Simulation summary

reaction Al(Me-amd)Cl2* → Al(Me-amd)Cl* + Cl* on Al/Cu-terminated θ-CuAl2(101), Me-amd: N,N'-dimethylacetamidinate
functional: harmonic transition-state theory on r2SCAN+rVV10//rev-vdW-DF2
remark: the same calculation in rev-vdW-DF2 missed its lab check on barriers; an earlier saddle may be higher; no saddle was found on the path
log10 of the forward rate constant in s⁻¹ (200 °C): 12.9
log10 of the forward rate constant in s⁻¹ (300 °C): 13.1
log10 of the forward rate constant in s⁻¹ (400 °C): 13.1
log10 of the backward rate constant in s⁻¹ (300 °C, per site at unit coverages): 11.9
log10 of the reaction probability per collision from the gas (300 °C): 0.0